Simulation summary

Within PBE+D3(BJ), beta-silicon nitride (relaxed from P63) is found to have an energy relative to the P63/m structure of 0.00 meV/atom.
Within r2SCAN, cubic germanium nitride (space group I$\bar{4}$3d) (remark: doubtful: it includes the strain energy of another functional's geometry) is found to have an energy relative to the P63/m structure of 57.67 meV/atom.